DFT-PBE run on YInN2 [P4/mmm], -1% uniaxial strain along [110] (remark: doubtful) finished: density of states within about 0.2 eV of the Fermi energy = 0.029 states/eV per atom
revPBE run on CuScF4 [R-3m] finished: enthalpy of formation = -2.66 eV atom⁻¹